LDA gives a Br atom occupying a P lattice site in La4GePTe2 (#10) (site fraction 1/4) a density of states within about 0.4 eV of the Fermi level of 0.361 states/eV per atom.